{"formula": "nickel titanium fluoride NiTiF6", "sg": "Fm-3m", "case": "on the lattice of NiZrF6", "xc": "PET-OMat-S (machine-learned potential)", "shear modulus (Hill average) [GPa]": 28.10, "Young's modulus (Hill average) [GPa]": 69.78, "elastic constant C11 [GPa]": 95.58, "elastic constant C12 [GPa]": 19.69, "elastic constant C44 [GPa]": 22.95}
{"formula": "FeB-type HfSi", "sg": "Pnma", "case": "+4.5% shear strain between [010] and [100]", "xc": "DFT (LDA)", "density of states within about 0.2 eV of the Fermi level [states/eV per atom]": 0.225, "energy relative to the unstrained cell [meV/atom]": 17.09, "shear stress [GPa]": 7.422}
{"formula": "Mn3Ga intermetallic", "sg": "P21/m", "case": "+1% biaxial strain in the (010) plane", "xc": "DFT (PBE)", "energy relative to the unstrained cell [meV/atom]": 2.233, "mean in-plane stress, positive in tension [GPa]": 3.071}
{"formula": "barium nickel tin telluride BaNiSnTe4", "sg": "I-4", "xc": "PET-OMat-S (machine-learned potential)", "remark": "without LO-TO splitting", "highest zone-center phonon frequency [cm⁻¹]": 200}